DFT results

1. K2Pt in Fm-3m: HSE06 + SOC (remark: The holes are so heavy that they may hop rather than move in bands, which the calculation assumes) 900 K intrinsic carrier concentration 1.5e+16 per cm³
2. ordered Cd<sub>0.2</sub>Zn<sub>0.8</sub>S in P3m1, #156: r²SCAN + SOC 900 K intrinsic carrier concentration 1.8e+14 per cm³
3. Ge5Te4Se in C2/m: r²SCAN + SOC (remark: The undoped crystal's own electrons and holes change the coefficient by 10 μV/K or more up to 10¹⁸ per cm³ at 300 K, up to 10¹⁹ at 600 K and up to 10²⁰ at 900 K, and the second set's often at heavier doping and lower temperature too. Those values hang on the gap, and on giving electrons and holes the same relaxation time. r2SCAN usually makes a gap too narrow. HSE06 gives these bands a gap of 0.27 eV) 900 K intrinsic carrier concentration 3.1e+19 per cm³
4. MgSiP<sub>2</sub> (magnesium silicon diphosphide) in Pna2<sub>1</sub>, #33: r²SCAN + SOC 900 K intrinsic carrier concentration 3.8e+14 per cm³
5. 2H-tungsten(IV) selenide: HSE06 + SOC 600 K intrinsic carrier concentration 1.4e+14 per cm³
6. PtGeS3 in C2/m: r²SCAN + SOC 600 K intrinsic carrier concentration 1.6e+14 per cm³
7. LaCuOTe in P4/nmm: HSE06 + SOC 900 K intrinsic carrier concentration 2.7e+14 per cm³
8. SnZnO<sub>2</sub> in C2/m, #12: r²SCAN + SOC 900 K intrinsic carrier concentration 2.2e+15 per cm³